Calculated properties

According to r2SCAN+rVV10, the band of the Si-O stretch of OH bonded to Si (mixed with the motion of the slab's own bonds; the higher in wavenumber of 2 such; 3 modes per cell) at the reacting site before the step O-Hf(C5H5)2Cl* + H2O → O-Hf(C5H5)2(OH)* + HCl (earlier: HfCp2Cl2 binds at O-H and loses Cl as HCl) on low-cristobalite SiO2(101) (single-silanol coverage: 4.9 nm⁻²) (1.6 nm² cell) (remark: not checked against measurements) has an out-of-plane IR intensity per cell of 80 km/mol.
According to DD-RSH-CAM, a lead-for-aluminum substitution in rhombohedral perovskite lanthanum aluminate has a shortest Pb–O bond length, q = +1 of 2.06 angstrom, a Δr(Pb) from the lattice site, q = +1 of 0.00 angstrom, a shortest Pb–O bond length, q = -1 of 2.22 angstrom and a Δr(Pb) from the lattice site, q = -1 of 0.35 angstrom.
According to PBEsol on HSE06 geometries, an O vacancy with added H (charge -1; 2.1 Å into the amorphous Si4O5N2 from the interface; nearest its centre are Si at 0.6 Å, O at 1.5 Å and O at 1.5 Å) in a stack of Si4O5N2 layer on the (001) surface of silicon (remark: atoms' shifts narrowly missed their lab check; one small model of the interface) has a defect-induced initial-state O 1s core-level shift for one atom 4.5 Å from the defect center of -0.11 eV, a defect-induced initial-state Si 2p core-level shift for one atom 4.5 Å from the defect center of -0.41 eV, an initial-state Si 2p core-level shift (CLS) in binding energy due to the defect for a single atom at 4.9 Å from its centre (lower in value of 2 inequivalent sites there) of -0.54 eV, a defect-induced Si 2p core-level binding energy shift (initial-state approximation, single atom at 4.9 Å from the defect centre, higher-valued of 2 groups there) of -0.31 eV and a defect-induced initial-state O 1s core-level shift for one atom 5.0 Å from the defect center of -0.10 eV.
At the r2SCAN+rVV10//rev-vdW-DF2 level, SiHCl on the Co/Si-terminated CoSi(100) surface at an initial Si adatom coverage of 13.7 nm⁻² (1.17 nm² cell) (remark: the same calculation in rev-vdW-DF2 missed its lab check on clean surfaces; the slab's lower magnetic state isn't used) shows a reaction energy to form it from the gases SiH4, HCl and H2 of -1.32 eV and an E_ads − E_ads(clean surface), positive if weaker of 0.66 eV.
According to RPBE on rescaled r2SCAN geometries, a substrate-free layer, 1.41 nm thick, parallel to the (100) plane of trimolybdenum silicide (Mo3Si) (Pm-3n) (11 atomic layers, both faces Mo/Si-terminated) has a g(EF), electronic density of states per atom at the Fermi level of 0.710 states/(eV atom).
At the LDA on r2SCAN+rVV10 geometries level, an unsupported (101) nanosheet comprising 6 cationic layers of t-HfO2 (P42/nmc) (indexed on a 3.6 × 3.6 × 5.2 Å cell, bare, doped with 2 In for Hf and 1 O vacancy per 45 Å² cell, dopants in the second cation layer) (remark: the same calculation in r2SCAN+rVV10 missed its lab check; the doped film is only metastable; the doped film is only metastable with the dopants in the middle; includes a rearrangement of a face with the dopants in the middle) shows an In segregation energy from the middle of the slab, negative values favourable of -0.409 eV per In.
At the CCSD(T)//ωB97X-D3(BJ) level, the gas-phase DEA channel Ni(CO)2(N2) + e⁻ → Ni(CO)(N2)⁻ + CO (remark: not checked against measurements; some of this molecule's thresholds have a large triples correction; spin-contaminated) shows a thermochemical onset at 0 K of 1.23 eV.
At the HSE06 on r2SCAN geometries level, an O atom (bonded to 2 In and 2 Zn; 2.74 Å from the defect) at an O vacancy holding two H (charge +2; as one H on metal and a hydroxyl; the missing O was bonded to 2 In and 2 Zn; nearest metals In at 2.1 Å, Zn at 2.1 Å, Zn at 2.4 Å, In at 2.8 Å and Zn at 3.0 Å) in amorphous In-Zn oxide (In:Zn = 1:2) (remark: such values missed their lab check; a learned potential made the glass; the sign means little, as η is near 1) shows an oxygen-17 quadrupolar coupling C_Q of 1.88 MHz.
At the HSE06 on r2SCAN geometries level, an O atom (bonded to 2 In and 1 Zn; 3.13 Å from the defect) at an O vacancy with one H 2.6 Å away (charge -1; as H on metal; the missing O was bonded to 3 In and 1 Zn; the metals nearest to the vacant site are Ga at 1.7 Å, In at 1.7 Å, In at 2.5 Å, In at 2.9 Å and Zn at 3.2 Å) in amorphous indium gallium zinc oxide with an atomic ratio of In:Ga:Zn = 4:1:1 (remark: such values missed their lab check; a learned potential made the glass; metals trap two of the electrons, and in HSE06 such forms are almost never as stable as charge +1) shows an oxygen-17 quadrupolar coupling C_Q of 5.36 MHz.
At the rev-vdW-DF2 level, the net reaction Mo(C6H6)2(gas) + 6 NH3(gas) → Mo(solid) + 6 HCN(gas) + 6 CH4(gas) (remark: this method missed its lab check, putting depositions too far uphill) shows a ΔE_rxn (electronic) of 5.07 eV, a ΔrG at 200 °C, pi = 1 bar for every gas of 0.37 eV, a ΔrG at 300 °C, pi = 1 bar for every gas of -0.47 eV and a ΔrG at 400 °C, pi = 1 bar for every gas of -1.29 eV.
According to DD-PBE0 on HSE06 geometries, C on O's site in hexagonal La2O3 (P-3m1) (charge 0, spin 1, on the O site with 6 La at a mean 2.73 Å, about C2h symmetry, nucleus: La with 7 O at 2.36 to 2.74 Å, 5.14 Å from the atom with the most spin, mean of 4 alike) (remark: the isotropic part lacks core polarization) has an isotropic hyperfine constant a_iso of ¹³⁹La of 2.81 MHz and an anisotropic ¹³⁹La hyperfine coupling constant b (A∥ = a + 2b) of 0.34 MHz.
At the transition-state theory on HSE06-D3(BJ)//r2SCAN+rVV10 level, the reaction H2O → OH* + H* (dissociative adsorption) on TiO2(101) (anatase), bare (1.16 nm² cell) (remark: r2SCAN+rVV10 missed its lab check on barriers) shows a log10 of the reaction rate per free site (s⁻¹) from the gas phase at 1 Torr and 200 °C of 4.3, a log10 of the reaction rate per free site (s⁻¹) from the gas phase at 1 Torr and 300 °C of 3.9, a log10 of the reaction rate per free site (s⁻¹) from the gas phase at 1 Torr and 400 °C of 3.6, a log10 surface reaction rate constant (s⁻¹, from the adsorbed state, 100 °C) of 3.9, a log10 surface reaction rate constant (s⁻¹, from the adsorbed state, 200 °C) of 5.6 and a log10 surface reaction rate constant (s⁻¹, from the adsorbed state, 300 °C) of 6.8.
According to RPBE//rev-vdW-DF2, SiH3OC(CH3)(CHC(CH3)(O)) adsorbed on Ni/Si-terminated NiSi(010) (axes b < a < c) (remark: the same calculation in rev-vdW-DF2 missed its lab check on binding energies; a lower, chelated state may have been missed) has a ΔG_ads (harmonic approximation, 200 °C, 10 Pa) of 0.60 eV, a ΔG_ads (harmonic approximation, 300 °C, 10 Pa) of 0.96 eV and a ΔG_ads (harmonic approximation, 400 °C, 10 Pa) of 1.31 eV.
According to transition-state theory on RPBE with PBEsol's prefactor, a single Nb adatom at a step along the close-packed direction of Nb(110) (remark: the same calculation in r2SCAN+rVV10 missed its lab check on barriers; the slab's magnetism may be an artefact; the prefactor is assumed, and may be tenfold off) has a push-out rate per path for descending the step at 25 °C of 1.2e+07 s⁻¹, a push-out rate per path for descending the step at 100 °C of 1.2e+08 s⁻¹, a push-out rate per path for descending the step at 250 °C of 1.8e+09 s⁻¹ and a push-out rate per path for descending the step at 400 °C of 8e+09 s⁻¹.
According to r2SCAN meta-GGA, an In atom (bonded to 6 O; 3.60 Å from the defect) at an O vacancy with one H 2.3 Å away (charge -1; as H on metal; the missing O was bonded to 4 In; the metals nearest to the vacant site are Ga at 1.6 Å, In at 2.2 Å, In at 2.3 Å, In at 2.6 Å and In at 3.7 Å) in amorphous In-Ga mixed oxide with a molar In-to-Ga ratio of 3:1 (remark: such values missed their lab check, which had only other elements; a learned potential made the glass; it may ionize in a larger cell; metals trap two of the electrons, and in HSE06 such forms are almost never as stable as charge +1) has a ¹¹⁵In NMR quadrupolar coupling parameter C_Q of 206 MHz and an asymmetry parameter η of the electric field gradient tensor of 0.47.
At the rev-vdW-DF2 level, the reaction Co(EtCp)2* → Co(cyclo[C(CHCH3)CHCHCHCH])(EtCp)* + H* on Co/Si-terminated CoSi2(110) (remark: this method puts whole depositions too far uphill) shows a ΔrE for separately adsorbed species of 0.11 eV.
According to r2SCAN meta-GGA, an In atom (neighbours O at 2.09, 2.13, 2.15, 2.28, 2.31 and 2.35 Å; nearest metal In at 3.16 Å; 2.55 Å from the defect) at interstitial H (charge +1; as a hydroxyl; nearest metals In at 2.6 Å, In at 2.6 Å, In at 2.6 Å, In at 2.7 Å and In at 2.8 Å) in In2O3 in the amorphous phase (remark: such values missed their lab check, which had only other elements; a learned potential made the glass) has a ¹¹⁵In NMR quadrupolar coupling parameter C_Q of -183 MHz and an asymmetry parameter η of the electric field gradient tensor of 0.82.
At the rev-vdW-DF2//r2SCAN+rVV10 level, the etch step (*Si)2SiF2 + Br2(g) → (*Si)SiBrF2 + *SiBr (Br2 breaking the Si-Si back bond; once the site has reacted with 1 F2) on slab of Si(111) whose top-layer atoms are each capped with one F (1.15 nm² cell) (remark: r2SCAN+rVV10 missed its lab check on barriers; a lower path may exist; an adsorbed atom starts beneath the surface; other bonds change too) shows a reverse barrier of 1.40 eV.
At the r2SCAN meta-GGA level, an O atom (bonded to 2 In and 1 Ga at 1.85 to 2.14 Å) in amorphous indium gallium zinc oxide with an atomic ratio of In:Ga:Zn = 2:3:1 (defect-free, quenched sample 7) (remark: such values missed their lab check; a learned potential made the glass) shows an oxygen-17 quadrupolar coupling C_Q of 4.30 MHz and an asymmetry parameter η of the electric field gradient tensor of 0.27.
According to r2SCAN+rVV10, tetragonal (P42/nmc) Hf0.25Zr0.75O2 with Al on 6.25% of the cation sites and compensating vacancies on 1.56% of the O sites (stress-free, one quasi-random Zr23Hf7Al2O63 cell) (remark: the cell is held, and may deform if free) has an effective IR-active phonon frequency of 198 cm^-1.
At the r2SCAN meta-GGA level, a pair made of a sulfur-for-phosphorus substitution and a gallium-site vacancy in zinc blende gallium phosphide (F-43m) (charge -2, atom: P with 3 Ga at 2.31 to 2.32 Å, 2.1 Å from the defect) shows a net Bader charge on P in the ground state of -0.68 e and a Bader charge difference Δq of P (defective minus pristine crystal) of 0.12 e.
At the HSE06 hybrid DFT level, O at an interstitial site in low-density amorphous InGaZnO4, ρ = 5.53 g cm⁻³ (at a site where it rests at charge 0 as a peroxide ion, with O bonded to Ga at 1.87 Å, Zn at 1.95 Å, and O bonded to Zn at 1.96 Å, Zn at 2.19 Å) (remark: a learned potential made the glass; not checked against measurements, and a related check on crystals missed; a single hole may be bound too weakly; one site in one model; includes a lasting rearrangement of the glass) shows a (0/-1) charge transition level below the CBM of 1.52 eV and a (0/-1) charge transition level above the VBM of 1.09 eV.
At the r2SCAN meta-GGA level, a beryllium-for-gallium substitution in CuAu-I ordered InGaAs2 (In and Ga in alternate (001) planes (the real alloy is mostly random), charge -1, atom: Ga with 4 As at 2.47 to 2.49 Å, 4.1 Å from the defect) shows a net Bader charge on Ga in the ground state of 0.68 e and a Bader charge difference Δq of Ga (defective minus pristine crystal) of 0.00 e.
At the r2SCAN ΔSCF on r2SCAN+rVV10 geometries level, a C atom (bonded to 3 H and In; one of 3 alike) of intact adsorbed InMe3 on β-Si3N4(0001) surface with 6.0 OH and 6.0 NH groups per nm² (coverage 0.67 per nm²) (remark: not checked against measurements; the surface is metastable, as it has a lower form) shows an EB(C 1s) − EB(C 1s, C bonded to 3 H and In in gas-phase InMe3) of -0.60 eV, an initial-state part of the C 1s shift relative to C bonded to 3 H and In in gaseous InMe3 of 0.31 eV and a final-state (screening) part of the C 1s shift relative to C bonded to 3 H and In in gaseous InMe3 of -0.91 eV.